Computed values

formula  case  theory  remark  W 4f7/2 core-level binding energy (CLBE, Fermi-level reference, aligned to one measured peak) [eV]  E_B(W 4f7/2) − E_B(substrate W 4f7/2) [eV]  W 4f7/2 XPS shift due to initial-state effects, measured from the substrate's own peak [eV]  relaxation contribution to the W 4f7/2 chemical shift with respect to the substrate peak [eV]
clean W(110) surface  surface W atom (bonded to H and 10 W, and to Si of the adsorbate; 0.1 Å above the adsorbate-free surface's top heavy atom; one of 3 alike) beside reacted SiH4 (split into SiH3 (on W) and H (on W)), coverage 0.88 × 10¹⁴ cm⁻²  r²SCAN ΔSCF on r²SCAN+rVV10 geometries  its lab check passed, but had no case like this; other products may be lower  31.11  -0.28  -0.22  -0.06